DFT results

B diffusion along the Σ13 (31-40)[0001] symmetric tilt grain boundary in hcp Ru
functional: RPBE
remark: the same calculation in r2SCAN missed its lab check
activation enthalpy of diffusion in the [0001] direction, including any defect formation enthalpy: 1.08 eV
activation enthalpy of diffusion in the [5-720] direction, including any defect formation enthalpy: 2.18 eV
minimum activation energy over directions, referenced to bulk diffusion: -0.59 eV
lowest grain-boundary diffusion activation energy relative to bulk, including the segregation energy: -2.23 eV